DFT results

- a bilayer of GaSe-type GaInS2 (S-In-Ga-S from the bottom) on SnSe2 in AbC BaaB stacking, sites lettered from the bottom, anions in capitals, strained to a common lattice: rev-vdW-DF2 (remark: not checked against measurements; sensitive to the choice of valence shells) energy relative to AbC AccA stacking 4.98 meV per unit cell, vdW gap d_vdW (atomic plane to atomic plane) 3.043 Å